DFT results

- La2Pd5Cu2In (P4/mbm): r2SCAN theoretical band gap 0.00 eV
- ScTiCo4 (F-43m): r2SCAN elastic constant (C11) 192 GPa, elastic constant (C12) 138 GPa, elastic constant (C44) 90.0 GPa
- YPd7Cu5 (Imm2): r2SCAN interband ε2 (3 eV) 15, interband ε2 (5 eV) 5.3
- Tl2AgSrCl5 (Cmc21): r2SCAN+rVV10 formation energy -1.64 eV per atom